DFT results

* bare AlN(10-10), I atom (in H2ISi; bonded to Si, and to Al of the surface) of reacted SiH2I2 (split into H2ISi (on Al and N) and I (on Al)), coverage 1.08 per nm²: r2SCAN on r2SCAN+rVV10 geometries (remark: other products may be lower) Q_Bader of I (ground state) -0.63 e, Q_Bader of I (final state, incl. core-hole charge) 0.03 e, increase in the adsorbate's Bader electron population with the core hole (an overestimate of the charge transfer) 0.20
* amorphous SiBCN with 8% H (modelled as Si28B24N54C8H10), reaction Si-C + CH3OH → Si-OCH3 + H-C of one molecule with one Si-C bond, at one 1.9 Å bond picked as typical, with the attacked Si bonded to 2 N and 2 C, and the leaving C to 2 B and 2 Si at angles of 95°, 115° and 130° to the bond: rev-vdW-DF2 on r2SCAN+rVV10 geometries (remark: not checked against measurements; the glass is a bond-switching model; other bonds change too; this glass's gap and easiest reactions may be those of defects) reactant complex energy with respect to the isolated molecule and the empty glass 0.69 eV